{"compound": "GaInZnO4", "space_group": "R3m", "system": "Fe-on-Zn substitution, ordered model, charge +1, 5 unpaired electrons, no free-carrier scattering, 1e20 defects/cm³", "method": "HSE06 (partly with r2SCAN force constants) + T-matrix and Boltzmann transport", "remark": "the same calculation in r2SCAN missed its lab check on dopants that give free carriers; the defect's scattering is probably a little low; leaves out scattering by the defect's spin or reorientation; the real, disordered material conducts heat much less well", "lattice thermal conductivity at 300 K (perpendicular to c) [W/(m K)]": 27.0, "lattice thermal conductivity at 300 K (along c) [W/(m K)]": 19.1}
{"compound": "bare Mo(100) following chlorine adsorption, 10.1 × 10¹⁴ cm⁻² Cl added", "system": "0.79 nm² cell", "method": "r2SCAN+rVV10", "remark": "from a provisional projection; r2SCAN+rVV10's magnetism here may be an artefact", "mean Cl-Mo ICOHP (added Cl bonded to 2 Mo) [eV]": -2.95, "mean Cl-Mo bond order ICOBI (added Cl bonded to 2 Mo)": 0.44}
{"compound": "gas-phase dissociative ionization e⁻ + TiCl3(OiPr) → TiCl3⁺ + OiPr + 2 e⁻", "method": "ωB97M-V//ωB97X-D3(BJ)", "remark": "not checked against measurements", "thermochemical threshold energy at 0 K [eV]": 13.13}
{"compound": "4H-SiC(0001), with one OH on each top Si atom", "system": "etch step (*C)3Si(OH) + HF(g) → (*C)2SiF(OH) + *CH (HF breaking the Si-C back bond), 0.98 nm² cell", "method": "r2SCAN+rVV10", "remark": "not checked against measurements; on the hexagonally stacked one of this polytype's two terraces", "adsorption energy before reaction (negative if bound) [eV]": -0.54, "reaction energy (from the separated reactants to the product) [eV]": 1.33}
{"compound": "an extra Na atom in hydrogenated amorphous silicon carbide (SiC:H) with 42% H", "system": "charge +1, Fermi level at mid-gap, mean over cells' lowest sites", "method": "HSE06 on r2SCAN geometries", "remark": "not checked against measurements; the glass is a bond-switching model", "solution energy (against a free Na atom) [eV]": -0.92}
{"compound": "bixbyite In2O3", "system": "Fe interstitial, charge +2, 4 unpaired electrons, no free-carrier scattering, 1e20 defects/cm³", "method": "PBEsol (partly with r2SCAN force constants) + T-matrix and Boltzmann transport", "remark": "the same calculation in r2SCAN missed its lab check on dopants that give free carriers; the defect's scattering is probably a little low; leaves out scattering by the defect's spin or reorientation; may not be converged in the phonon mesh; rough, as an atom is too loosely held to be harmonic", "lattice thermal conductivity at 300 K (free paths limited by boundaries to 20 nm) [W/(m K)]": 2.90, "lattice thermal conductivity at 300 K (free paths limited by boundaries to 100 nm) [W/(m K)]": 4.07, "lattice thermal conductivity at 300 K (free paths limited by boundaries to 1000 nm) [W/(m K)]": 5.81}
{"compound": "gas-phase reaction SnI4 + H2O → SnI3(OH) + HI", "method": "transition-state theory on PBE0-D3(BJ)", "remark": "not checked against measurements; the saddle lies below the separated products; the barrier from the reactants' complex may be much higher", "log10 of the rate per molecule in s⁻¹ under 100 Pa of the co-reactant (200 °C)": -6.0, "log10 of the rate per molecule in s⁻¹ under 100 Pa of the co-reactant (300 °C)": -4.3, "log10 of the rate per molecule in s⁻¹ under 100 Pa of the co-reactant (400 °C)": -3.2}
{"compound": "the second intermediate in the aqueous cleavage of the Si-Si bond of SiH(GeH3)(SiH3)-SiH3 (a cluster model of SiGe) by F⁻", "system": "3 further explicit waters, etchant at 1 mol/L, associative path; at this point: with the bond broken and a new group on the center", "method": "B3LYP-D4/C-PCM", "Si-Si distance (bond to the leaving group) [Å]": 4.532, "Si-F distance (new bond) [Å]": 1.683, "angle between the new bond and the bond to the leaving group [degrees]": 131}
{"compound": "TiN(111) terminated by a full O overlayer where the next N plane would sit, with one H per three O", "system": "reaction O-H* + HfCp(NMe2)3 → O-Hf(C5H5)(NMe2)2* + HNMe2 (with further changes of bonds; HfCp(NMe2)3 = (cyclopentadienyl)tris(dimethylamido)hafnium), 0.93 nm² cell", "method": "r2SCAN+rVV10", "remark": "other bonds change too", "length of the new Hf-O bond in the product [Å]": 2.22}
{"compound": "breakup of surface-bound CCC into adsorbed C2 and a C adatom on the aluminum-terminated (110) face of gamma-phase TiAl", "method": "rev-vdW-DF2", "remark": "not checked against measurements", "reaction energy (each species adsorbed separately) [eV]": 0.44}
{"compound": "Lu4NiGa12", "space_group": "Im-3m", "system": "r2SCAN structure", "method": "DFT-r2SCAN", "ballistic conductance per area (across the (001) plane) [×10¹⁵ S/m²]": 0.234, "ballistic conductance per area (across the (110) plane) [×10¹⁵ S/m²]": 0.235, "ballistic conductance per area (across the (111) plane) [×10¹⁵ S/m²]": 0.240}
{"compound": "HfO2(-111) (monoclinic, fluorinated, F coverage 18.3 nm⁻²)", "system": "C atom (bonded to 3 H and N; one of 2 alike) of intact adsorbed SiMe3(NMe2), coverage 0.76 per nm²", "method": "r2SCAN ΔSCF on r2SCAN+rVV10 geometries", "remark": "its lab check passed, but had no case like this; the surface is metastable, as it has a lower form; a bond of the surface opens", "core-level C 1s binding energy (from the vacuum level of the adsorbate-free surface, calibrated to one measured line) [eV]": 292.69}
{"compound": "aqueous Si–N bond cleavage in Si(NH2)2(OH)-NHSiH3 (Si3N4 cluster model) by H2O with the assistance of NH3", "system": "3 further explicit waters, etchant at 1 mol/L, associative path", "method": "ωB97M-V/C-PCM//B3LYP-D4", "remark": "this method missed its lab check", "Gibbs energy of the reactant complex relative to the separated reactants (25 °C) [kJ/mol]": 40.8, "Gibbs energy of the first transition state relative to the separated reactants (Si-O forms and H transfer, 25 °C) [kJ/mol]": 69.3, "Gibbs energy of the first intermediate relative to the separated reactants (adduct, 25 °C) [kJ/mol]": 60.4, "Gibbs energy of the second intermediate relative to the separated reactants (adduct, 25 °C) [kJ/mol]": 8.6, "Gibbs energy of the third transition state relative to the separated reactants (H transfer, 25 °C) [kJ/mol]": 48.9, "Gibbs energy of the third intermediate relative to the separated reactants (adduct, 25 °C) [kJ/mol]": 51.1}
{"compound": "atomic Cl adsorbed on α-cristobalite SiO2(101) with 4.9 OCH3 per nm²", "system": "coverage 0.61 per nm², reacted: CH3Cl (with CH3 from the surface, unbound)", "method": "RPBE-D3//r2SCAN+rVV10", "remark": "not checked against measurements; other products may be lower", "reactive adsorption energy from the gas (negative if exothermic) [eV]": -0.91}
{"compound": "CH3CH2CH* dissociation to CH3CH2C* + H* at the (10-15) surface of ruthenium", "method": "rev-vdW-DF2", "C-H distance in the transition state (breaking bond) [Å]": 1.57, "magnitude of the transition state's imaginary frequency (rigid slab) [cm-1]": 671, "net Bader charge on the adsorbate in the transition state [e]": -0.41, "zero-point correction to the forward barrier [eV]": -0.11}
{"compound": "silicon (100) surface, 2×1 dimer reconstruction, with one hydrogen atom on each dimer atom", "system": "reaction Ge2H6 → GeH2(GeH3)* + H* (opening one of the surface's Si-Si bonds), 1.18 nm² cell", "method": "ωB97M-V//r2SCAN+rVV10", "remark": "not checked against measurements", "reaction energy (from the separated reactants to the adsorbed products) [eV]": -0.61}